First-principles data

Formula  System  Theory  Remark  Calculated mean energy of the lowest majority-spin Ge p level in the gap (above the valence band edge) [eV]  Calculated bottom of the lowest majority-spin Ge p level in the gap (above the valence band edge) [eV]  Calculated top of the lowest majority-spin Ge p level in the gap (above the valence band edge) [eV]  Filling of the lowest majority-spin Ge p level in the gap [%]  Share on Ge of the lowest majority-spin Ge p level in the gap [%]
bulk GaN (P63mc) in which germanium occupies 6.25% of the nitrogen positions (impurity density 2.7×10²¹ cm⁻³)  periodic array of neutral dopants, at the undoped r2SCAN lattice, no spin-orbit coupling  TASK on r²SCAN geometries  not checked against measurements; the valence band edge is ill-defined  0.480  -0.170  0.880  100  30